Simulation summary

compound & space group & system & method & remark & result \\
\hline
orthorhombic Pb$_3$S$_2$Se & Immm & - & GGA-PBEsol & - & lattice constant a 4.218 Å; lattice constant b 5.978 Å; lattice constant c 12.66 Å; density 7.954 g/cm³; mean distance to the nearest neighbour 2.955 Å; shortest distance from Pb to its first shell of neighbours 2.944 Å \\
NiBrI & - & sheet & HSE & - & net magnetic moment 0.67 μB/atom \\
tetragonal ScLi$_5$N$_2$Te & P4/mmm & - & DFT-LDA & - & elastic constant C44 20.61 GPa \\
rhombohedral SnGe & R3m & +2% biaxial strain in the (0001) plane & GFN1-xTB (tight binding) & - & energy relative to the unstrained cell 6.213 meV/atom; mean in-plane stress, positive in tension 1.551 GPa \\
orthorhombic NiPdB & Pmn2$_1$ & - & GGA-PBE & - & density of states within about 0.2 eV of the Fermi level 0.340 states/eV per atom \\
tetragonal ZrGeSb & P4/nmm & - & revPBE & - & density of states within about 0.2 eV of the Fermi level 0.343 states/eV per atom \\
monoclinic PbAg$_2$GeS$_4$ & C2/m & - & revPBE & - & density of states within about 0.2 eV of the Fermi level 0.314 states/eV per atom \\
GeSb$_2$S$_4$ & - & two-dimensional crystal & PW91 & doubtful & electron affinity 5.09 eV \\